{"formula": "H₃O⁺-assisted hydrolysis of NbO(OH)₂–ONbO(OH)₂ (a cluster mimicking Nb₂O₅) at the Nb–O bond in water", "case": "3 further explicit waters, etchant at 1 mol/L, hydrolysis", "xc": "LC-ωPBE-D3(BJ)/SMD//B3LYP-D4", "remark": "this method missed its lab check; includes the metal's uptake of water; the metal may hold too few waters; forms with a further bridge, which can be much lower, were left out", "relative Gibbs energy of the pre-reactive complex (25 °C, separated reactants as zero) [kJ/mol]": -13.9, "Gibbs energy ΔG of the post-reactive complex relative to the reactants at infinite separation (25 °C) [kJ/mol]": 35.7}
{"formula": "aqueous cleavage of the Si-O bond of Si(CH3)-O at a corner of the cage Si4O6, whose other corners bear H (a cluster model of a low-k organosilicate) by HF2⁻", "case": "3 further explicit waters, etchant at 1 mol/L, associative path", "xc": "r2SCAN-D4/SMD//B3LYP-D4", "remark": "this method missed its lab check", "relative Gibbs energy of the pre-reactive complex (25 °C, separated reactants as zero) [kJ/mol]": 28.2, "Gibbs free energy of the first transition state (Si-F bond formation) relative to the separated reactants at 25 °C [kJ/mol]": 45.1, "free energy ΔG of the reaction intermediate referenced to infinitely separated reactants (adduct, 25 °C) [kJ/mol]": 27.4, "ΔG(TS2, Si–O cleavage + 2 H transfers) vs. separated reactants at 25 °C [kJ/mol]": 33.2, "Gibbs energy ΔG of the post-reactive complex relative to the reactants at infinite separation (25 °C) [kJ/mol]": -50.1}
{"formula": "Si–N bond cleavage by aqueous OH⁻ in the silicon nitride cluster model Si(OH)₂F-NHSiH₃", "case": "3 further explicit waters, etchant at 1 mol/L, associative path", "xc": "LC-ωPBE-D3(BJ)/SMD//B3LYP-D4", "remark": "this method missed its lab check", "relative Gibbs energy of the pre-reactive complex (25 °C, separated reactants as zero) [kJ/mol]": -14.8, "G(TS1) − ΣG(isolated reactants) at 25 °C (Si–O bond formation and 2 H transfers) [kJ/mol]": 37.1, "ΔG of the first intermediate (adduct) vs. separated reactants at 25 °C [kJ/mol]": -16.8, "G_rel of the 2nd TS (H transfer, 25 °C, reference: reactants at infinite separation) [kJ/mol]": 17.0, "ΔG of the second intermediate vs. separated reactants (adduct, 25 °C) [kJ/mol]": 13.5, "G(INT3, adduct) − G(separated reactants) at 25 °C [kJ/mol]": -9.3}
{"formula": "reaction in which aqueous peracetic acid oxidizes the germanium–hydrogen bond of the GeH(SiH₃)F-H cluster model for SiGe", "case": "3 further explicit waters, etchant at 1 mol/L, multistep oxidation", "xc": "ωB97M-V/SMD//B3LYP-D4", "remark": "this method missed its lab check", "relative Gibbs energy of the pre-reactive complex (25 °C, separated reactants as zero) [kJ/mol]": 20.5, "free energy ΔG of the reaction intermediate referenced to infinitely separated reactants (adduct, 25 °C) [kJ/mol]": 18.3, "Gibbs energy ΔG of the post-reactive complex relative to the reactants at infinite separation (25 °C) [kJ/mol]": -365.8}
{"formula": "SiH₂(SiH₃)-SiH₃ + 2 HF (aqueous Si–Si cleavage, Si cluster model)", "case": "3 further explicit waters, etchant at 1 mol/L, its parts already together, direct path with no adduct", "xc": "DLPNO-CCSD(T)/CBS//B3LYP-D4 plus ωB97M-V/SMD solvation", "remark": "this method missed its lab check", "relative Gibbs energy of the pre-reactive complex (25 °C, separated reactants as zero) [kJ/mol]": 33.5, "relative free energy of the TS (Si-F formation, Si-Si cleavage and 5 H transfers, separated reactants = 0, 25 °C) [kJ/mol]": 136.9, "Gibbs energy ΔG of the post-reactive complex relative to the reactants at infinite separation (25 °C) [kJ/mol]": -42.1}
{"formula": "aqueous cleavage of the Hf-O bond of Hf(OH)3-OZr(OH)3 (a cluster model of doped or mixed HfO2) by F⁻", "case": "3 further explicit waters, etchant at 1 mol/L, a path on which the metal first binds the new group", "xc": "PBE0-D3(BJ)/SMD//B3LYP-D4", "remark": "this method missed its lab check; includes the metal's uptake of water; the metal may hold too few waters; forms with a further bridge, which can be much lower, were left out", "relative Gibbs energy of the pre-reactive complex (25 °C, separated reactants as zero) [kJ/mol]": -19.7, "Gibbs free energy of the first transition state (Hf-F bond formation) relative to the separated reactants at 25 °C [kJ/mol]": -2.6, "relative free energy ΔG of IM1 at 25 °C (bond still intact, new ligand other than water at the metal centre, separated reactants taken as zero) [kJ/mol]": -74.8, "ΔG(separated reactants → TS2) at 25 °C with 2 H transfers in TS2 [kJ/mol]": -39.2, "relative Gibbs energy ΔG of INT2 (bond uncleaved, incoming non-water group bound to the metal, 25 °C, separated reactants as zero) [kJ/mol]": -71.1, "G_rel of the 3rd TS (Hf-O bond-breaking step, T = 25 °C, zero at isolated reactants) [kJ/mol]": -20.3}
{"formula": "acid hydrolysis of the Si–N bond in the silicon nitride cluster model Si(NHSiH₃)₂(OH)-NHSiH₃ by H₃O⁺ in aqueous solution", "case": "3 further explicit waters, etchant at 1 mol/L, associative path", "xc": "LC-ωPBE-D3(BJ)/SMD//B3LYP-D4", "remark": "this method missed its lab check", "relative Gibbs energy of the pre-reactive complex (25 °C, separated reactants as zero) [kJ/mol]": 21.4, "Gibbs free energy of the first transition state (Si-O bond formation) relative to the separated reactants at 25 °C [kJ/mol]": 53.3, "free energy ΔG of the reaction intermediate referenced to infinitely separated reactants (adduct, 25 °C) [kJ/mol]": 38.2, "ΔG of TS2 vs. separated reactants (Si–N cleavage, 25 °C) [kJ/mol]": 43.1, "Gibbs energy ΔG of the post-reactive complex relative to the reactants at infinite separation (25 °C) [kJ/mol]": -23.7}
{"formula": "aqueous reaction in which HF breaks the Ge-Ge bond of the Ge model cluster GeF₃-GeH₃", "case": "3 further explicit waters, etchant at 1 mol/L, associative path", "xc": "ωB97M-V/SMD//B3LYP-D4", "remark": "this method missed its lab check", "relative Gibbs energy of the pre-reactive complex (25 °C, separated reactants as zero) [kJ/mol]": 29.4, "free energy ΔG of the reaction intermediate referenced to infinitely separated reactants (adduct, 25 °C) [kJ/mol]": 17.1, "Gibbs energy of the second transition state relative to the separated reactants (Ge-O forms, Ge-Ge breaks and H transfer, 25 °C) [kJ/mol]": 185.6, "Gibbs energy ΔG of the post-reactive complex relative to the reactants at infinite separation (25 °C) [kJ/mol]": 23.0}
{"formula": "aqueous cleavage of the Si-O bond of Si(CH=CH2)(OH)2-OSiH3 (a cluster model of a low-k film or a silane's monolayer) by HF", "case": "3 further explicit waters, etchant at 1 mol/L, associative path", "xc": "LC-ωPBE-D3(BJ)/SMD//B3LYP-D4", "remark": "this method missed its lab check", "relative Gibbs energy of the pre-reactive complex (25 °C, separated reactants as zero) [kJ/mol]": 19.5, "G(TS1) − ΣG(isolated reactants) at 25 °C (Si–F bond formation and 2 H transfers) [kJ/mol]": 54.4, "ΔG of the first intermediate (adduct) vs. separated reactants at 25 °C [kJ/mol]": 49.5, "ΔG of the second intermediate vs. separated reactants (adduct, 25 °C) [kJ/mol]": 45.5, "Gibbs energy ΔG of the post-reactive complex relative to the reactants at infinite separation (25 °C) [kJ/mol]": 15.4}
{"formula": "the aqueous cleavage of the As-O bond of As(OH)2-OAs(OH)2 (a cluster model of the native oxide of a III-V compound of As) by acid hydrolysis with H3O⁺", "case": "3 further explicit waters, etchant at 1 mol/L, associative path", "xc": "PBE0-D3(BJ)/SMD//B3LYP-D4", "remark": "this method missed its lab check; probably too high, as the hydronium must stay beside the bond", "relative Gibbs energy of the pre-reactive complex (25 °C, separated reactants as zero) [kJ/mol]": 5.9, "free energy ΔG of the reaction intermediate referenced to infinitely separated reactants (adduct, 25 °C) [kJ/mol]": 57.8, "Gibbs energy ΔG of the post-reactive complex relative to the reactants at infinite separation (25 °C) [kJ/mol]": 15.0}
{"formula": "F⁻-mediated aqueous-phase reaction of H2O with the silicon cluster model Si(SiH₃)(OH)₂-SiH₃ that breaks the Si–Si bond", "case": "3 further explicit waters, etchant at 1 mol/L, associative path", "xc": "ωB97M-V/C-PCM//B3LYP-D4", "remark": "this method missed its lab check", "relative Gibbs energy of the pre-reactive complex (25 °C, separated reactants as zero) [kJ/mol]": 5.6, "activation free energy ΔG‡ from the isolated reactants to TS1 at 25 °C (H transfer with formation of the Si-O bond) [kJ/mol]": 65.9, "ΔG of the first intermediate (adduct) vs. separated reactants at 25 °C [kJ/mol]": 55.2, "free energy of the second transition state (Si–Si bond breaking) with respect to the isolated reactants at 25 °C [kJ/mol]": 53.8, "relative Gibbs energy ΔG of INT2 (bond cleaved, incoming group bound to the central atom, 25 °C, separated reactants as zero) [kJ/mol]": 33.6, "relative free energy of TS3 (2 H transfers, 25 °C, isolated reactants = 0) [kJ/mol]": 35.5}
{"formula": "silicon oxidation by aqueous H₂O₂ in the cluster approximation (Si-Si bond of Si(OH)₂F-SiH₃)", "case": "3 further explicit waters, etchant at 1 mol/L, multistep oxidation", "xc": "ωB97M-V/C-PCM//B3LYP-D4", "remark": "this method missed its lab check", "relative Gibbs energy of the pre-reactive complex (25 °C, separated reactants as zero) [kJ/mol]": 18.2, "free energy ΔG of the reaction intermediate referenced to infinitely separated reactants (adduct, 25 °C) [kJ/mol]": 56.1, "ΔG(TS2) vs. separated reactants (Si–O formation, Si–Si and O–O scission, H transfer, 25 °C) [kJ/mol]": 87.7, "Gibbs energy ΔG of the post-reactive complex relative to the reactants at infinite separation (25 °C) [kJ/mol]": -539.6}